Crystal; Symmetry; Case; Method; Result
chalcopyrite ZnSiSb₂; -; -; AMSET without the carriers' screening of phonons (r2SCAN's bands fitted to HSE06's, with spin-orbit coupling); "thermoelectric power from AMSET for 10¹⁹ holes/cm³ at 600 K 313 μV/K; Fröhlich scattering rate for holes in the pristine material at 600 K 8.2 per ps"
Cd3Te2Se; Imm2; temperature: 600, bands: hse06, carriers: holes, doping: 19; AMSET without the carriers' screening of phonons (r2SCAN's bands fitted to HSE06's, with spin-orbit coupling); "thermoelectric power from AMSET for 10¹⁹ holes/cm³ at 600 K 376 μV/K; maximum p-type power factor at 600 K from AMSET 10.2 μW/(cm K²); AMSET best-axis power factor S²σ at optimal hole doping at 600 K 13.1 μW/(cm K²); AMSET peak σS² along the most favorable axis divided by σS² along the least favorable axis at equal p-type doping and 600 K 1.7; peak p-type ZT at 600 K with an assumed lattice thermal conductivity 0.42"
ZnCu₂SiSe₂S₂; Pc; temperature: 600, bands: hse06, carriers: holes, doping: 19; AMSET without the carriers' screening of phonons (r2SCAN's bands fitted to HSE06's, with spin-orbit coupling); "thermoelectric power from AMSET for 10¹⁹ holes/cm³ at 600 K 448 μV/K; maximum p-type power factor at 600 K from AMSET 10.7 μW/(cm K²); AMSET best-axis power factor S²σ at optimal hole doping at 600 K 13.7 μW/(cm K²); AMSET peak σS² along the most favorable axis divided by σS² along the least favorable axis at equal p-type doping and 600 K 1.9; peak p-type ZT at 600 K with an assumed lattice thermal conductivity 0.49"
NbMg₂N₃; P2₁/c; temperature: 600, bands: hse06, carriers: holes, doping: 19; AMSET without the carriers' screening of phonons (r2SCAN's bands fitted to HSE06's, with spin-orbit coupling); "thermoelectric power from AMSET for 10¹⁹ holes/cm³ at 600 K 326 μV/K; maximum p-type power factor at 600 K from AMSET 5.5 μW/(cm K²); AMSET best-axis power factor S²σ at optimal hole doping at 600 K 7.8 μW/(cm K²); AMSET peak σS² along the most favorable axis divided by σS² along the least favorable axis at equal p-type doping and 600 K 1.8; peak p-type ZT at 600 K with an assumed lattice thermal conductivity 0.24"
SnCa₃Se₄; R3̄m; temperature: 600, bands: hse06, carriers: holes, doping: 19; AMSET without the carriers' screening of phonons (r2SCAN's bands fitted to HSE06's, with spin-orbit coupling); "thermoelectric power from AMSET for 10¹⁹ holes/cm³ at 600 K 377 μV/K; maximum p-type power factor at 600 K from AMSET 2.0 μW/(cm K²); AMSET best-axis power factor S²σ at optimal hole doping at 600 K 3.6 μW/(cm K²); AMSET peak σS² along the most favorable axis divided by σS² along the least favorable axis at equal p-type doping and 600 K 96.9; peak p-type ZT at 600 K with an assumed lattice thermal conductivity 0.11"
Sn₂Rb₂S₃; P2₁/c; temperature: 600, bands: hse06, carriers: holes, doping: 19; AMSET without the carriers' screening of phonons (r2SCAN's bands fitted to HSE06's, with spin-orbit coupling); "thermoelectric power from AMSET for 10¹⁹ holes/cm³ at 600 K 540 μV/K; maximum p-type power factor at 600 K from AMSET 1.0 μW/(cm K²); AMSET best-axis power factor S²σ at optimal hole doping at 600 K 1.9 μW/(cm K²); AMSET peak σS² along the most favorable axis divided by σS² along the least favorable axis at equal p-type doping and 600 K 8.2; peak p-type ZT at 600 K with an assumed lattice thermal conductivity 0.06"
wurtzstannite ZnCu₂GeS₄; -; temperature: 600, bands: hse06, carriers: holes, doping: 19; AMSET without the carriers' screening of phonons (r2SCAN's bands fitted to HSE06's, with spin-orbit coupling); "thermoelectric power from AMSET for 10¹⁹ holes/cm³ at 600 K 400 μV/K; AMSET peak σS² along the most favorable axis divided by σS² along the least favorable axis at equal p-type doping and 600 K 1.5"
AlSb; F4̄3m; -; AMSET without the carriers' screening of phonons (r2SCAN's bands fitted to HSE06's, with spin-orbit coupling); "thermoelectric power from AMSET for 10¹⁹ holes/cm³ at 600 K 347 μV/K; Fröhlich scattering rate for holes in the pristine material at 600 K 22.1 per ps; fraction of hole scattering due to polar phonons in the pure crystal at 600 K 81 %; AMSET electrical conductivity at 600 K for a hole concentration of 10¹⁹ cm⁻³ 147 S/cm"
pyrite-type MgSe₂; Pa3̄; temperature: 600, bands: hse06, carriers: holes, doping: 19; AMSET without the carriers' screening of phonons (r2SCAN's bands fitted to HSE06's, with spin-orbit coupling); "thermoelectric power from AMSET for 10¹⁹ holes/cm³ at 600 K 500 μV/K; maximum p-type power factor at 600 K from AMSET 19.9 μW/(cm K²); AMSET best-axis power factor S²σ at optimal hole doping at 600 K 19.9 μW/(cm K²); AMSET peak σS² along the most favorable axis divided by σS² along the least favorable axis at equal p-type doping and 600 K 1.0; peak p-type ZT at 600 K with an assumed lattice thermal conductivity 0.79"
ZnAg₂GeTe₄; I4̄; -; AMSET without the carriers' screening of phonons (r2SCAN's bands fitted to HSE06's, with spin-orbit coupling); "thermoelectric power from AMSET for 10¹⁹ holes/cm³ at 600 K 327 μV/K; Fröhlich scattering rate for holes in the pristine material at 600 K 36.5 per ps; fraction of hole scattering due to polar phonons in the pure crystal at 600 K 87 %; AMSET electrical conductivity at 600 K for a hole concentration of 10¹⁹ cm⁻³ 110 S/cm"
Zn₂SiSe₄; I4̄; temperature: 600, bands: hse06, carriers: holes, doping: 19; AMSET without the carriers' screening of phonons (r2SCAN's bands fitted to HSE06's, with spin-orbit coupling); "thermoelectric power from AMSET for 10¹⁹ holes/cm³ at 600 K 445 μV/K; maximum p-type power factor at 600 K from AMSET 14.5 μW/(cm K²); AMSET best-axis power factor S²σ at optimal hole doping at 600 K 17.3 μW/(cm K²); AMSET peak σS² along the most favorable axis divided by σS² along the least favorable axis at equal p-type doping and 600 K 1.9; peak p-type ZT at 600 K with an assumed lattice thermal conductivity 0.52"